Calculated properties

Calculations on tetragonal Pt3Al (P4/mbm) (r2SCAN lattice parameters and atomic positions) with r2SCAN + Boltzmann transport with a constant mean free path (remark: not checked against measurements) yield a three-axis-averaged transverse orbital Δρ/ρ(0) at Bℓ = 100 T nm (ℓ the mean free path) of 2.9 %, a three-axis-averaged transverse orbital Δρ/ρ(0) at Bℓ = 1000 T nm (ℓ the mean free path) of 58 %, an orbital Δρ∥/ρ0 averaged over three axes at Bℓ = 100 T·nm of 1.5 % and an orbital Δρ∥/ρ0 averaged over three axes at Bℓ = 1000 T·nm of 23 %. Calculations on orthorhombic La2Ni2In (Pbam) (r²SCAN geometry, c < a < b setting) with r2SCAN + Boltzmann transport with a constant mean free path (remark: not checked against measurements) yield a three-axis-averaged transverse orbital Δρ/ρ(0) at Bℓ = 100 T nm (ℓ the mean free path) of 4.3 %, a three-axis-averaged transverse orbital Δρ/ρ(0) at Bℓ = 1000 T nm (ℓ the mean free path) of 78 %, an orbital Δρ∥/ρ0 averaged over three axes at Bℓ = 100 T·nm of 1.6 % and an orbital Δρ∥/ρ0 averaged over three axes at Bℓ = 1000 T·nm of 25 %. Calculations on orthorhombic La2Te5 (Cmcm) (DFT-r2SCAN optimised structure, a0 < c0 < b0) with r2SCAN + SOC + Boltzmann transport with a constant mean free path (remark: not checked against measurements; without dispersion, so weakly bound layers or chains may lie too far apart) yield a three-axis-averaged transverse orbital Δρ/ρ(0) at Bℓ = 100 T nm (ℓ the mean free path) of 2.8 %, a three-axis-averaged transverse orbital Δρ/ρ(0) at Bℓ = 1000 T nm (ℓ the mean free path) of 140 %, an orbital Δρ∥/ρ0 averaged over three axes at Bℓ = 100 T·nm of 2.6 % and an orbital Δρ∥/ρ0 averaged over three axes at Bℓ = 1000 T·nm of 35 %. Calculations on orthorhombic Ni2GeP (Pbcm) (crystal structure from r²SCAN, lattice constants ordered c < b < a) with LAK + Boltzmann transport with a constant mean free path (remark: not checked against measurements) yield a three-axis-averaged transverse orbital Δρ/ρ(0) at Bℓ = 100 T nm (ℓ the mean free path) of 4.3 %, a three-axis-averaged transverse orbital Δρ/ρ(0) at Bℓ = 1000 T nm (ℓ the mean free path) of 78 %, an orbital Δρ∥/ρ0 averaged over three axes at Bℓ = 100 T·nm of 2.3 % and an orbital Δρ∥/ρ0 averaged over three axes at Bℓ = 1000 T·nm of 28 %. Calculations on hexagonal Zr2NiAs2 (P6_3/mmc) (r2SCAN lattice parameters and atomic positions) with r2SCAN + SOC + Boltzmann transport with a constant mean free path (remark: not checked against measurements) yield a three-axis-averaged transverse orbital Δρ/ρ(0) at Bℓ = 100 T nm (ℓ the mean free path) of 3.0 %, a three-axis-averaged transverse orbital Δρ/ρ(0) at Bℓ = 1000 T nm (ℓ the mean free path) of 110 %, an orbital Δρ∥/ρ0 averaged over three axes at Bℓ = 100 T·nm of 1.0 % and an orbital Δρ∥/ρ0 averaged over three axes at Bℓ = 1000 T·nm of 18 %. Calculations on orthorhombic YIrSi (Pnma) (crystal structure from r2SCAN, cell edges b, a, c in order of increasing length) with r2SCAN + SOC + Boltzmann transport with a constant mean free path (remark: not checked against measurements) yield a three-axis-averaged transverse orbital Δρ/ρ(0) at Bℓ = 100 T nm (ℓ the mean free path) of 0.89 %, a three-axis-averaged transverse orbital Δρ/ρ(0) at Bℓ = 1000 T nm (ℓ the mean free path) of 32 %, an orbital Δρ∥/ρ0 averaged over three axes at Bℓ = 100 T·nm of 0.22 % and an orbital Δρ∥/ρ0 averaged over three axes at Bℓ = 1000 T·nm of 7.9 %. With LAK + Boltzmann transport with a constant mean free path, we obtain for tetragonal Nb5GaSn2 (I4/mcm) (r2SCAN lattice parameters and atomic positions) (remark: not checked against measurements) a three-axis-averaged transverse orbital Δρ/ρ(0) at Bℓ = 100 T nm (ℓ the mean free path) of 4.8 %, a three-axis-averaged transverse orbital Δρ/ρ(0) at Bℓ = 1000 T nm (ℓ the mean free path) of 73 %, an orbital Δρ∥/ρ0 averaged over three axes at Bℓ = 100 T·nm of 2.2 % and an orbital Δρ∥/ρ0 averaged over three axes at Bℓ = 1000 T·nm of 22 %. With r2SCAN + Boltzmann transport with a constant mean free path, we obtain for tetragonal molybdenum disilicide (r2SCAN lattice parameters and atomic positions) (remark: not checked against measurements) a three-axis-averaged transverse orbital Δρ/ρ(0) at Bℓ = 100 T nm (ℓ the mean free path) of 0.47 %, a three-axis-averaged transverse orbital Δρ/ρ(0) at Bℓ = 1000 T nm (ℓ the mean free path) of 29 %, an orbital Δρ∥/ρ0 averaged over three axes at Bℓ = 100 T·nm of 0.010 % and an orbital Δρ∥/ρ0 averaged over three axes at Bℓ = 1000 T·nm of 0.40 %. Calculations on rhombohedral La2CCl (R-3m) (r2SCAN lattice parameters and atomic positions) with r2SCAN + SOC + Boltzmann transport with a constant mean free path (remark: not checked against measurements) yield a three-axis-averaged transverse orbital Δρ/ρ(0) at Bℓ = 100 T nm (ℓ the mean free path) of 0.30 %, a three-axis-averaged transverse orbital Δρ/ρ(0) at Bℓ = 1000 T nm (ℓ the mean free path) of 17 %, an orbital Δρ∥/ρ0 averaged over three axes at Bℓ = 100 T·nm of 0.12 % and an orbital Δρ∥/ρ0 averaged over three axes at Bℓ = 1000 T·nm of 5.8 %. Calculations on shandite (Ni3Pb2S2) (r2SCAN lattice parameters and atomic positions) with PBEsol + Boltzmann transport with a constant mean free path (remark: not checked against measurements) yield a three-axis-averaged transverse orbital Δρ/ρ(0) at Bℓ = 100 T nm (ℓ the mean free path) of 3.2 %, a three-axis-averaged transverse orbital Δρ/ρ(0) at Bℓ = 1000 T nm (ℓ the mean free path) of 96 %, an orbital Δρ∥/ρ0 averaged over three axes at Bℓ = 100 T·nm of 1.4 % and an orbital Δρ∥/ρ0 averaged over three axes at Bℓ = 1000 T·nm of 24 %. With r2SCAN + Boltzmann transport with a constant mean free path, we obtain for trigonal LaGeI (P-3m1) (r2SCAN lattice parameters and atomic positions) (remark: not checked against measurements; without dispersion, so weakly bound layers or chains may lie too far apart) a three-axis-averaged transverse orbital Δρ/ρ(0) at Bℓ = 100 T nm (ℓ the mean free path) of 1.9 %, a three-axis-averaged transverse orbital Δρ/ρ(0) at Bℓ = 1000 T nm (ℓ the mean free path) of 81 %, an orbital Δρ∥/ρ0 averaged over three axes at Bℓ = 100 T·nm of 1.1 % and an orbital Δρ∥/ρ0 averaged over three axes at Bℓ = 1000 T·nm of 7.6 %. With PBEsol + Boltzmann transport with a constant mean free path, we obtain for hexagonal Hf3Cu4Ge2 (P-62m) (r2SCAN lattice parameters and atomic positions) (remark: not checked against measurements) a three-axis-averaged transverse orbital Δρ/ρ(0) at Bℓ = 100 T nm (ℓ the mean free path) of 2.2 %, a three-axis-averaged transverse orbital Δρ/ρ(0) at Bℓ = 1000 T nm (ℓ the mean free path) of 64 %, an orbital Δρ∥/ρ0 averaged over three axes at Bℓ = 100 T·nm of 0.79 % and an orbital Δρ∥/ρ0 averaged over three axes at Bℓ = 1000 T·nm of 11 %. With HSE06 + Boltzmann transport with a constant mean free path, we obtain for hexagonal PbTaS2 (P6_3/mmc) (r2SCAN lattice parameters and atomic positions) (remark: not checked against measurements) a three-axis-averaged transverse orbital Δρ/ρ(0) at Bℓ = 100 T nm (ℓ the mean free path) of 1.0 %, a three-axis-averaged transverse orbital Δρ/ρ(0) at Bℓ = 1000 T nm (ℓ the mean free path) of 20 %, an orbital Δρ∥/ρ0 averaged over three axes at Bℓ = 100 T·nm of 0.48 % and an orbital Δρ∥/ρ0 averaged over three axes at Bℓ = 1000 T·nm of 5.8 %. Calculations on Nd2CuO4-type La2PdO4 (r2SCAN lattice parameters and atomic positions) with LAK + Boltzmann transport with a constant mean free path (remark: not checked against measurements; it has a gap, or nearly one, in some functional, so may be no metal) yield a three-axis-averaged transverse orbital Δρ/ρ(0) at Bℓ = 100 T nm (ℓ the mean free path) of 1.4 %, a three-axis-averaged transverse orbital Δρ/ρ(0) at Bℓ = 1000 T nm (ℓ the mean free path) of 41 %, an orbital Δρ∥/ρ0 averaged over three axes at Bℓ = 100 T·nm of 0.99 % and an orbital Δρ∥/ρ0 averaged over three axes at Bℓ = 1000 T·nm of 9.3 %. Calculations on YNi4P2 (P42/mnm) (r2SCAN structure) with r2SCAN + Boltzmann transport with a constant mean free path (remark: not checked against measurements) yield a three-axis-averaged transverse orbital Δρ/ρ(0) at Bℓ = 100 T nm (ℓ the mean free path) of 3.4 %, a three-axis-averaged transverse orbital Δρ/ρ(0) at Bℓ = 1000 T nm (ℓ the mean free path) of 65 %, an orbital Δρ∥/ρ0 averaged over three axes at Bℓ = 100 T·nm of 1.5 % and an orbital Δρ∥/ρ0 averaged over three axes at Bℓ = 1000 T·nm of 24 %. Calculations on tetragonal CoBe12 (I4/mmm) (r2SCAN lattice parameters and atomic positions) with HSE06 + Boltzmann transport with a constant mean free path (remark: not checked against measurements) yield a three-axis-averaged transverse orbital Δρ/ρ(0) at Bℓ = 100 T nm (ℓ the mean free path) of 0.79 %, a three-axis-averaged transverse orbital Δρ/ρ(0) at Bℓ = 1000 T nm (ℓ the mean free path) of 24 %, an orbital Δρ∥/ρ0 averaged over three axes at Bℓ = 100 T·nm of 0.22 % and an orbital Δρ∥/ρ0 averaged over three axes at Bℓ = 1000 T·nm of 3.4 %. With HSE06 + Boltzmann transport with a constant mean free path, we obtain for tetragonal La5Cu4P4O4Cl2 (I4/mmm) (r2SCAN lattice parameters and atomic positions) (remark: not checked against measurements) a three-axis-averaged transverse orbital Δρ/ρ(0) at Bℓ = 100 T nm (ℓ the mean free path) of 4.8 %, a three-axis-averaged transverse orbital Δρ/ρ(0) at Bℓ = 1000 T nm (ℓ the mean free path) of 190 %, an orbital Δρ∥/ρ0 averaged over three axes at Bℓ = 100 T·nm of 0.094 % and an orbital Δρ∥/ρ0 averaged over three axes at Bℓ = 1000 T·nm of 0.50 %. Calculations on cubic La4RuCd (F-43m) (r2SCAN lattice parameters and atomic positions) with LAK + Boltzmann transport with a constant mean free path (remark: not checked against measurements) yield a three-axis-averaged transverse orbital Δρ/ρ(0) at Bℓ = 100 T nm (ℓ the mean free path) of 6.6 %, a three-axis-averaged transverse orbital Δρ/ρ(0) at Bℓ = 1000 T nm (ℓ the mean free path) of 140 %, an orbital Δρ∥/ρ0 averaged over three axes at Bℓ = 100 T·nm of 3.2 % and an orbital Δρ∥/ρ0 averaged over three axes at Bℓ = 1000 T·nm of 34 %. With LAK + Boltzmann transport with a constant mean free path, we obtain for hexagonal NbReSi (P-62m) (r2SCAN lattice parameters and atomic positions) (remark: not checked against measurements) a three-axis-averaged transverse orbital Δρ/ρ(0) at Bℓ = 100 T nm (ℓ the mean free path) of 2.0 %, a three-axis-averaged transverse orbital Δρ/ρ(0) at Bℓ = 1000 T nm (ℓ the mean free path) of 53 %, an orbital Δρ∥/ρ0 averaged over three axes at Bℓ = 100 T·nm of 1.0 % and an orbital Δρ∥/ρ0 averaged over three axes at Bℓ = 1000 T·nm of 21 %. Calculations on tetragonal PdTeI (P4_2/mmc) (r2SCAN lattice parameters and atomic positions) with HSE06 + Boltzmann transport with a constant mean free path (remark: not checked against measurements; without dispersion, so weakly bound layers or chains may lie too far apart) yield a three-axis-averaged transverse orbital Δρ/ρ(0) at Bℓ = 100 T nm (ℓ the mean free path) of 1.2 %, a three-axis-averaged transverse orbital Δρ/ρ(0) at Bℓ = 1000 T nm (ℓ the mean free path) of 47 %, an orbital Δρ∥/ρ0 averaged over three axes at Bℓ = 100 T·nm of 0.79 % and an orbital Δρ∥/ρ0 averaged over three axes at Bℓ = 1000 T·nm of 12 %. Calculations on orthorhombic La5Ni6In11 (Cmmm) (r²SCAN geometry, c < a < b setting) with PBEsol + Boltzmann transport with a constant mean free path (remark: not checked against measurements) yield a three-axis-averaged transverse orbital Δρ/ρ(0) at Bℓ = 100 T nm (ℓ the mean free path) of 3.3 %, a three-axis-averaged transverse orbital Δρ/ρ(0) at Bℓ = 1000 T nm (ℓ the mean free path) of 75 %, an orbital Δρ∥/ρ0 averaged over three axes at Bℓ = 100 T·nm of 1.3 % and an orbital Δρ∥/ρ0 averaged over three axes at Bℓ = 1000 T·nm of 23 %. Calculations on B33 nitinol (DFT-r2SCAN optimised structure, a0 < c0 < b0) with LAK + Boltzmann transport with a constant mean free path (remark: not checked against measurements) yield a three-axis-averaged transverse orbital Δρ/ρ(0) at Bℓ = 100 T nm (ℓ the mean free path) of 1.1 %, a three-axis-averaged transverse orbital Δρ/ρ(0) at Bℓ = 1000 T nm (ℓ the mean free path) of 38 %, an orbital Δρ∥/ρ0 averaged over three axes at Bℓ = 100 T·nm of 0.46 % and an orbital Δρ∥/ρ0 averaged over three axes at Bℓ = 1000 T·nm of 8.1 %. Calculations on monoclinic SrPd2Bi2 (P2_1/m) (crystal structure from r2SCAN, cell edges b, a, c in order of increasing length) with HSE06 + Boltzmann transport with a constant mean free path (remark: not checked against measurements; without dispersion, so weakly bound layers or chains may lie too far apart) yield a three-axis-averaged transverse orbital Δρ/ρ(0) at Bℓ = 100 T nm (ℓ the mean free path) of 3.7 %, a three-axis-averaged transverse orbital Δρ/ρ(0) at Bℓ = 1000 T nm (ℓ the mean free path) of 73 %, an orbital Δρ∥/ρ0 averaged over three axes at Bℓ = 100 T·nm of 1.8 % and an orbital Δρ∥/ρ0 averaged over three axes at Bℓ = 1000 T·nm of 25 %. With r2SCAN + Boltzmann transport with a constant mean free path, we obtain for orthorhombic ScFeB4 (Pbam) (r²SCAN geometry, c < a < b setting) (remark: not checked against measurements) a three-axis-averaged transverse orbital Δρ/ρ(0) at Bℓ = 100 T nm (ℓ the mean free path) of 1.1 %, a three-axis-averaged transverse orbital Δρ/ρ(0) at Bℓ = 1000 T nm (ℓ the mean free path) of 32 %, an orbital Δρ∥/ρ0 averaged over three axes at Bℓ = 100 T·nm of 0.35 % and an orbital Δρ∥/ρ0 averaged over three axes at Bℓ = 1000 T·nm of 7.0 %. With r2SCAN + SOC + Boltzmann transport with a constant mean free path, we obtain for orthorhombic KHg2 (Imma) (r2SCAN-optimized geometry with lattice parameters a < b < c) (remark: not checked against measurements) a three-axis-averaged transverse orbital Δρ/ρ(0) at Bℓ = 100 T nm (ℓ the mean free path) of 1.5 %, a three-axis-averaged transverse orbital Δρ/ρ(0) at Bℓ = 1000 T nm (ℓ the mean free path) of 43 %, an orbital Δρ∥/ρ0 averaged over three axes at Bℓ = 100 T·nm of 1.2 % and an orbital Δρ∥/ρ0 averaged over three axes at Bℓ = 1000 T·nm of 22 %. Calculations on tetragonal yttrium nickel borocarbide (I4/mmm) (r2SCAN lattice parameters and atomic positions) with HSE06 + Boltzmann transport with a constant mean free path (remark: not checked against measurements) yield a three-axis-averaged transverse orbital Δρ/ρ(0) at Bℓ = 100 T nm (ℓ the mean free path) of 1.4 %, a three-axis-averaged transverse orbital Δρ/ρ(0) at Bℓ = 1000 T nm (ℓ the mean free path) of 32 %, an orbital Δρ∥/ρ0 averaged over three axes at Bℓ = 100 T·nm of 0.56 % and an orbital Δρ∥/ρ0 averaged over three axes at Bℓ = 1000 T·nm of 16 %. Calculations on cubic Au2TiAl (Fm-3m) (r2SCAN lattice parameters and atomic positions) with PBEsol + Boltzmann transport with a constant mean free path (remark: not checked against measurements; the lattice has imaginary phonons at 295 K in one or more functionals) yield a three-axis-averaged transverse orbital Δρ/ρ(0) at Bℓ = 100 T nm (ℓ the mean free path) of 0.44 %, a three-axis-averaged transverse orbital Δρ/ρ(0) at Bℓ = 1000 T nm (ℓ the mean free path) of 9.1 %, an orbital Δρ∥/ρ0 averaged over three axes at Bℓ = 100 T·nm of 0.34 % and an orbital Δρ∥/ρ0 averaged over three axes at Bℓ = 1000 T·nm of 6.3 %. Calculations on C49 TiSi2 (Cmcm) (r2SCAN structure, axes a < c < b) with HSE06 + Boltzmann transport with a constant mean free path (remark: not checked against measurements) yield a three-axis-averaged transverse orbital Δρ/ρ(0) at Bℓ = 100 T nm (ℓ the mean free path) of 2.5 %, a three-axis-averaged transverse orbital Δρ/ρ(0) at Bℓ = 1000 T nm (ℓ the mean free path) of 61 %, an orbital Δρ∥/ρ0 averaged over three axes at Bℓ = 100 T·nm of 1.6 % and an orbital Δρ∥/ρ0 averaged over three axes at Bℓ = 1000 T·nm of 31 %. Calculations on tetragonal SrAu2Al2 (P4/nmm) (r2SCAN lattice parameters and atomic positions) with r2SCAN + Boltzmann transport with a constant mean free path (remark: not checked against measurements) yield a three-axis-averaged transverse orbital Δρ/ρ(0) at Bℓ = 100 T nm (ℓ the mean free path) of 2.9 %, a three-axis-averaged transverse orbital Δρ/ρ(0) at Bℓ = 1000 T nm (ℓ the mean free path) of 88 %, an orbital Δρ∥/ρ0 averaged over three axes at Bℓ = 100 T·nm of 1.3 % and an orbital Δρ∥/ρ0 averaged over three axes at Bℓ = 1000 T·nm of 19 %. With LAK + Boltzmann transport with a constant mean free path, we obtain for C15 HfW2 (r2SCAN lattice parameters and atomic positions) (remark: not checked against measurements) a three-axis-averaged transverse orbital Δρ/ρ(0) at Bℓ = 100 T nm (ℓ the mean free path) of 0.73 %, a three-axis-averaged transverse orbital Δρ/ρ(0) at Bℓ = 1000 T nm (ℓ the mean free path) of 25 %, an orbital Δρ∥/ρ0 averaged over three axes at Bℓ = 100 T·nm of 0.11 % and an orbital Δρ∥/ρ0 averaged over three axes at Bℓ = 1000 T·nm of 3.9 %. With LAK + Boltzmann transport with a constant mean free path, we obtain for Hf2Pt3 (I4/mmm) (r2SCAN structure) (remark: not checked against measurements; the lattice has imaginary phonons at 295 K in one or more functionals) a three-axis-averaged transverse orbital Δρ/ρ(0) at Bℓ = 100 T nm (ℓ the mean free path) of 1.1 %, a three-axis-averaged transverse orbital Δρ/ρ(0) at Bℓ = 1000 T nm (ℓ the mean free path) of 35 %, an orbital Δρ∥/ρ0 averaged over three axes at Bℓ = 100 T·nm of 0.27 % and an orbital Δρ∥/ρ0 averaged over three axes at Bℓ = 1000 T·nm of 9.3 %. Calculations on tetragonal ZrTiAs (I4/mmm) (r2SCAN lattice parameters and atomic positions) with LAK + Boltzmann transport with a constant mean free path (remark: not checked against measurements) yield a three-axis-averaged transverse orbital Δρ/ρ(0) at Bℓ = 100 T nm (ℓ the mean free path) of 3.5 %, a three-axis-averaged transverse orbital Δρ/ρ(0) at Bℓ = 1000 T nm (ℓ the mean free path) of 73 %, an orbital Δρ∥/ρ0 averaged over three axes at Bℓ = 100 T·nm of 1.6 % and an orbital Δρ∥/ρ0 averaged over three axes at Bℓ = 1000 T·nm of 26 %.